According to DFT-r2SCAN, Al on the Si site (Al_Si) (site 2 of 3) in PbSiC₂ (P3m1) (on 1 of 9 sublattice sites) (remark: doubtful) has a net magnetic moment of the simulation cell (spin only) of 0.250 Bohr magnetons and a largest on-site spin moment of 0.035 Bohr magnetons. At the PBE+D3 level, Mg₅ZnO₆ (C2/m) shows a theoretical width of the largest electronic gap close to EF of 3.526 eV and a theoretical energy gap between occupied and unoccupied states of 3.526 eV. According to PBEsol+D3(BJ), SrGaGe (P6̄m2) has a density of states within about 0.4 eV of the Fermi energy of 0.405 states/eV per atom. According to PBE+D3(BJ), orthorhombic TNSe has an average volume per atom of 21.2 Å^3/atom. At the DFT (LDA) level, the (101̄0) surface of MoP (molybdenum monophosphide) (P6₃/mmc) (11.1 Å thin film) shows a density of states within about 0.2 eV of the Fermi energy of 0.538 states/eV per atom. According to DFT-PBEsol, a (110) film of FeAl (about 8 Å thick) has a length of lattice vector a of 2.845 Å, a unit-cell parameter b of 4.024 Å, a mean NN distance of 2.475 Å and a geometric thickness (center to center of the outermost atoms) of 6.533 Å. According to r2SCAN+D3(BJ)-ATM, TiZrC2 (P4/mmm) has a theoretical band gap of 0.00 eV. At the MACE-MPA-0 (machine-learned potential) level, NbWB2 (Amm2) shows an enthalpy of formation of -0.61 eV/atom.